Q: What does WC give for tetragonal intermetallic TiPdCu in I4mm?
A: The mean density of states in a window of roughly ±0.2 eV centred on E_F is 0.627 states/eV per atom and the Fermi-surface average of v_F is 2.824 10⁵ m/s.

Task: estimate the r2SCAN+D3(BJ) result for orthorhombic ordered Ta3Te1.5S0.5 in Amm2 (ε_[010] = -3%, uniaxial) (remark: doubtful).
Answer: total energy per atom referenced to zero strain 13.18 meV/atom

Q: What does DFT (r2SCAN) give for triclinic TeSe3O in P1 ((010)-plane biaxial strain: +1%)?
A: The lowest ω_opt(Γ) (< 0 if imaginary) is 35.21 cm^-1.

Q: What does PET-OMat-S (machine-learned potential) give for monoclinic Cs2Al2P2S in C2/m ((001)-plane biaxial strain: -2%)?
A: The total energy per atom referenced to zero strain is 5.357 meV/atom and the mean in-plane stress (negative in compression) is -1.556 GPa.

Q: What does GFN1-xTB (tight binding) give for tetragonal ordered GaP0.2As0.8 in I-4m2?
A: The volume per atom is 23.7 Å³/atom.

Q: What does DFT (r2SCAN) give for TaCu in P-6m2?
A: The volume per atom is 15.2 Å³/atom.

Task: estimate the DFT (r2SCAN) result for cubic ordered W0.75Mo0.25 in Pm-3n.
Answer: ΔE_f 0.13 eV per atom

Task: estimate the PBEsol+DMFT result for orthorhombic zirconium cobalt germanide (ZrCo2Ge) in Immm.
Answer: largest long-lived d-shell local moment in the paramagnetic state 0.561 Bohr magnetons, largest equal-time local magnetic moment of any d shell 1.456 Bohr magnetons and QP mass enhancement 2.071

Q: What does DFT (PBEsol) give for orthorhombic magnesium molybdenum phosphide (Mg3MoP4) in Pmn21 (remark: without LO-TO splitting)?
A: The highest Γ-point phonon frequency is 423 cm^-1.

Q: What does vdW-DF give for Ta2Hf5 in I4/mmm?
A: The ΔE_f is 0.10 eV per atom.

Q: What does DFT (LDA) give for Cu2AgAu in P2/m?
A: The ΔE_f is 0.06 eV per atom.

Task: estimate the r2SCAN+D3(BJ) result for trigonal CaAlGeH in P3m1.
Answer: calculated lowest direct bandgap 1.563 eV

Q: What does DFT (r2SCAN) give for Ni2CuSn in I4/mmm (-1% biaxial strain in the (001) plane)?
A: The unit-cell parameter a is 3.819 Å, the lattice constant c is 7.066 Å, the calculated density is 9.657 g/cm3, the ⟨d_NN⟩ is 2.601 Å, the min. Cu–1NN distance is 2.601 Å and the maximum distance from Cu to its first-shell neighbors is 2.700 Å.

Task: estimate the MACE-MPA-0 (machine-learned potential) result for MnGa4 in Im-3m (-1% biaxial strain in the (111) plane).
Answer: volume per atom 17.7 Å³/atom

Task: estimate the mBEEF result for Cs3AuBr2 in I4/mmm.
Answer: ΔE_f -1.55 eV per atom

Task: estimate the DFT (r2SCAN) result for tetragonal ordered Li0.5Na0.5Cl in I-42d.
Answer: calculated density 1.721 g/cm3, ⟨d_NN⟩ 2.448 Å, unit-cell parameter a 6.004 Å, lattice constant c 10.79 Å and ⟨d⟩ from the Na site to its 4 NNs 2.674 Å